DFT results

SrLa4Se5 [I4/mmm]
functional: r2SCAN+rVV10
strontium 4d density of states at the Fermi energy per eV per strontium atom: 0.25
lanthanum 5d density of states at the Fermi energy per eV per lanthanum atom: 0.88
lanthanum 4f density of states at the Fermi energy per eV per lanthanum atom: 0.21
selenium 4p density of states at the Fermi energy per eV per selenium atom: 0.060

ordered BaAg3In0.5Al0.5 [C2/m]
functional: r2SCAN
absorptive part of the interband relative permittivity at 3 eV: 5.3
absorptive part of the interband relative permittivity at 5 eV: 4.1